DFT results

monoclinic MgZn5S4Te2 (Cm), on the lattice of CdZn5S4Te2 by r²SCAN (remark: without LO-TO splitting) => highest-frequency Γ mode without LO–TO splitting 336 cm⁻¹
tetragonal SrCa2LaRh (P4/mmm), on the lattice of SrCa2LaNi by HSE06 => calculated energy gap 0.00 eV
SnZr3STe7 (P3m1), -2.4% biaxial strain in the (0001) plane by LDA => calculated energy gap 0.00 eV
orthorhombic Ag2GeTe2Se (Cmc21) by PBEsol => shear modulus (VRH average) 13.61 GPa, Young's modulus (Voigt–Reuss–Hill average) 37.42 GPa, Poisson's ratio (Voigt–Reuss–Hill average) 0.375, longitudinal wave velocity of the polycrystalline aggregate 3.347 km s⁻¹, transverse wave speed cT in a polycrystalline solid 1.498 km s⁻¹, θD^el 164.9 K
orthorhombic BaAsF (Cmcm) by HSE06 (remark: without LO-TO splitting) => highest-frequency Γ mode without LO–TO splitting 248 cm⁻¹
rhombohedral Sc2PC (R-3m) by optB88-vdW => volume per atom 15.5 Å³/atom
NaBrF2 (P63/mmc), -0.5% uniaxial strain along [0001] by PBEsol => static εr 6.4
trigonal In6N2P3As (P3m1) by MACE-MPA-0 (machine-learned potential) (remark: without LO-TO splitting) => highest-frequency Γ mode without LO–TO splitting 498 cm⁻¹